| crystal | space group | system | functional | result |
|---|---|---|---|---|
| In2SrBa2 | P-3m1, trigonal | - | r2SCAN+D4 | density of states within about 0.2 eV of the Fermi level 0.640 states/eV per atom |
| W3TiC2Si2 | P3m1 | - | WC | density of states within about 0.2 eV of the Fermi level 0.455 states/eV per atom |
| Heusler Fe2MnSi | - | - | WC | density of states within about 0.2 eV of the Fermi level 0.996 states/eV per atom; mean Fermi velocity 1.339 10⁵ m/s; spin polarisation near the Fermi level 98.05 %; largest spin moment on one atom 2.324 μB |
| RhW | Pmma, orthorhombic | +1.2% biaxial strain in the (010) plane | MN15-L | density of states within about 0.2 eV of the Fermi level 0.734 states/eV per atom; mean Fermi velocity 5.371 10⁵ m/s |
| delta′-NbN | P63/mmc | +1.5% uniaxial strain along [1-100], other dimensions held | LDA | density of states within about 0.2 eV of the Fermi level 0.219 states/eV per atom; mean Fermi velocity 4.627 10⁵ m/s; energy relative to the unstrained cell 4.399 meV/atom; uniaxial stress, positive in tension 9.074 GPa |
| Zn3LaMg2 | P6/mmm, hexagonal | - | r2SCAN-L | density of states within about 0.2 eV of the Fermi level 0.443 states/eV per atom |
| gamma2′-AuCd | - | on the lattice of ZrAu | HLE17 | density of states within about 0.2 eV of the Fermi level 0.304 states/eV per atom; mean Fermi velocity 12.50 10⁵ m/s |
| AlRuTi2 | Immm, orthorhombic | - | HSE | density of states within about 0.2 eV of the Fermi level 0.502 states/eV per atom; mean Fermi velocity 4.094 10⁵ m/s |